Calculated properties

compound	system	theory	remark	result
layer of adsorbed CH3CH(CH3)O on Si-terminated TiSi(210) (lattice parameters b < c < a)	cell cross-section 0.97 nm^2	rev-vdW-DF2	the surface itself rearranges	work function at a coverage of 6.2 per nm² 3.09 eV; mean Bader partial charge summed over each adsorbate, at 6.2 adsorbates per square nanometer -0.67 e
an adlayer of SiF on Co/Si-terminated CoSi(100)	1.17 nm² cell	rev-vdW-DF2	-	work function at a coverage of 0.9 per nm² 5.08 eV; mean Bader partial charge summed over each adsorbate, at 0.9 adsorbates per square nanometer 0.16 e; work function at a coverage of 3.4 per nm² 5.62 eV; mean Bader partial charge summed over each adsorbate, at 3.4 adsorbates per square nanometer 0.17 e; work function at a coverage of 5.1 per nm² 5.92 eV; mean Bader partial charge summed over each adsorbate, at 5.1 adsorbates per square nanometer 0.17 e